When boron at the silicon position (BSi) in caesium hexafluorosilicate (Cs2SiF6) (Fm-3m, cubic) (site fraction 1/4) is calculated with DFT-PBEsol, the energy of substitution is 7.66 eV. We ran PET-OMAD-S (machine-learned potential) on zirconium at the hafnium position (ZrHf) in HfMoGe (P31m, trigonal) (site fraction 1/9) and found that its energy of substitution is -0.13 eV. When germanium at the arsenic position (GeAs) in Rb2NaAs (P63/mmc, hexagonal) (site fraction 1/8) is calculated with DFT-PBEsol, the energy of substitution is 1.82 eV. When aluminum at the tin position (AlSn) in Ti3Sn (Pm-3m, cubic) (site fraction 1/8) is calculated with hybrid DFT (HSE06), the energy of substitution is 0.26 eV. When scandium at the indium position (ScIn) in β-indium monoselenide (P63/mmc, hexagonal) (site fraction 1/16) is calculated with r²SCAN+rVV10, the energy of substitution is -1.40 eV. When iodine at the chlorine position (ICl) (site 2 of 2) in Cu2SnCl6 (R3, rhombohedral) (site fraction 1/24) is calculated with rVV10, the energy of substitution is 0.59 eV. We ran SevenNet-0 (machine-learned potential) on cadmium at the manganese position (CdMn) in CrMn2Si (Fm-3m, cubic) (site fraction 1/16) and found that its energy of substitution is 3.60 eV. We ran DFT-PBEsol on F substituting for O (site 3 of 6) in BaV3O8 (P21/m) (1 in 32) (remark: doubtful) and found that its energy of substitution is 0.58 eV. We ran hybrid DFT (HSE06) on tin at the aluminum position (SnAl) (site 1 of 3) in AgAl5 (P4/mmm, tetragonal) (site fraction 1/20) and found that its energy of substitution is 0.75 eV. When C substituting for N (next to 2 In, 2 Sc and 2 Y) in YSc4In3N8 (C2/m) (1 in 16) is calculated with DFT-PBEsol, the energy of substitution is 3.76 eV. We ran PET-OMat-S (machine-learned potential) on As substituting for P in Hg2SnSiP4 (I-4) (1 in 16) and found that its energy of substitution is 0.09 eV. We ran hybrid DFT (HSE06) on Sr substituting for Na in NaBeAs (P63/mmc) (1 in 8) and found that its energy of substitution is -0.29 eV. We ran hybrid DFT (HSE06) on iodine at the tellurium position (ITe) in stannite-type Cu2CdSnTe4 (site fraction 1/16) (remark: doubtful: it includes the strain energy of another functional's geometry) and found that its energy of substitution is 0.58 eV. We ran PET-OMat-S+D3(BJ) (machine-learned potential) on selenium at the chlorine position (SeCl) in SrH4O2Cl2 (C2/c, monoclinic) (site fraction 1/8) and found that its energy of substitution is 3.42 eV. We ran DFT (r2SCAN) on chlorine at the oxygen position (ClO) (next to 1 Co, 1 Cu and 2 Ni) in CuCoNiO4 (Imma, orthorhombic) (site fraction 1/16) (remark: doubtful: the reference from which the result counts may be unsound) and found that its energy of substitution is 1.63 eV. When zinc at the gallium position (ZnGa) (site 2 of 2) in In3GaO6 (R-3, rhombohedral) (site fraction 1/4) is calculated with r²SCAN+D3(BJ)-ATM, the energy of substitution is 3.28 eV. When gallium at the zinc position (GaZn) (12-fold site) in Mg7YZn5 (C2, monoclinic) (site fraction 1/10) is calculated with DFT-PBEsol (remark: doubtful), the energy of substitution is -0.16 eV. When tin at the indium position (SnIn) (site 2 of 5) in In5GaAs2Sb4 (Cm, monoclinic) (site fraction 1/15) is calculated with vdW-DF (remark: doubtful: it includes the strain energy of another functional's geometry), the energy of substitution is 0.56 eV. We ran DFT (LDA) on gold at the mercury position (AuHg) (site 2 of 2) in CdHg3Te4 (P-4m2, tetragonal) (site fraction 1/12) (remark: doubtful: it includes the strain energy of another functional's geometry) and found that its energy of substitution is 1.08 eV. We ran DFT-PBEsol on mercury at the gold position (HgAu) (next to 2 Au and 8 Cu) in Au5Cu4Al (P4/mmm, tetragonal) (site fraction 1/20) and found that its energy of substitution is 0.28 eV. When zinc at the indium position (ZnIn) in Ba5Pt2In (Fmmm, orthorhombic) (site fraction 1/4) is calculated with PET-OMat-S (machine-learned potential), the energy of substitution is 0.69 eV. We ran DFT-PBEsol on selenium at the tellurium position (SeTe) (next to 2 Cd and 2 Mg) in Mg3CdTe4 (P-4m2, tetragonal) (site fraction 1/16) and found that its energy of substitution is -0.50 eV. When silicon at the aluminum position (SiAl) (7-fold site) in Mg3Ag2Al7 (R-3m, rhombohedral) (site fraction 1/28) is calculated with DFT (r2SCAN) (remark: doubtful: the cells may differ in a second way, such as a distortion that only some of them made, so their differences needn't come from the stated change), the energy of substitution is 0.29 eV. We ran DFT-PBEsol on Al substituting for Si (9-fold site) in PdNi2Si4 (R-3m) (1 in 16) and found that its energy of substitution is -0.31 eV.